Q: What does optB88-vdW//rev-vdW-DF2 give for the surface reaction CH2C(C)C(C)CH2O(ads) + O(ads) → CH2C(C)C(C)CHO(ads) + OH(ads) on Ru(0001) (remark: the same calculation in rev-vdW-DF2 missed its lab check)?
A: The E_TS − E_IS, with the reactants adsorbed separately as the initial state is 1.81 eV.

Task: estimate the B2GP-PLYP-D3(BJ)//ωB97X-D3(BJ) result for the gas-phase dissociative ionization e⁻ + SiCl4(NHMe2) → SiCl3(NHMe2) + Cl⁺ + 2 e⁻ (remark: not checked against measurements).
Answer: minimum energy thermochemically required for the reaction at 0 K 17.04 eV

Q: What does a collision-limit estimate on ωB97M-V//PBE0-D3(BJ) give for the gas-phase reaction MoCl5(NEt2) → MoCl5 + NEt2 (remark: not checked against measurements; unsure, as CCSD(T) disagrees; spin-contaminated)?
A: The upper bound on log10(k∞/s⁻¹) at 200 °C is 8.3, the upper bound on log10(k∞/s⁻¹) at 300 °C is 10.3 and the upper bound on log10(k∞/s⁻¹) at 400 °C is 11.7.

Q: What does DD-r²SCAN give for the complex formed by a N-on-O substitution and a N-on-O substitution (N_{O}–N_{O}) in hexagonal lanthanum oxide (charge-state-specific ground-state geometry) (remark: the pair may not be bound; not checked against measurements)?
A: The relaxation volume (charge state -2, electron reservoir at the VBM) is 7.4 Å3, the V_rel (q = -2, E_F = CBM) is 6.4 Å3, the formation energy shift per percent of tensile biaxial (001) strain, q = -2, at E_F = E_V is -166 meV/%, the lowest slope of formation energy vs. tensile strain among defect orientations, uniaxial stress along [100], charge -2, Fermi level at the valence band maximum is -36 meV/% and the upper limit over orientations of the formation energy vs. tensile strain slope, uniaxial stress along [100], charge -2, Fermi energy at the valence band edge is -30 meV/%.